First-principles data

| formula | space group | case | method | conduction-band effective mass [m0] |
|---|---|---|---|---|
| Zn4GeSiO8 | No. 82 | uniaxially strained by -1% along [110] | GGA-PBE | 0.29 |